DFT results

- Ge(111), with one H on each top Ge atom, etch step (*Ge)3GeH + CF3(g) → (*Ge)3Ge• + CHF3(g) (CF3• taking H), 1.25 nm² cell: r²SCAN+rVV10 zero-point correction to the adsorption energy before reaction 0 eV, zero-point correction to the reaction energy (from the separated reactants to the separated products) 0.15 eV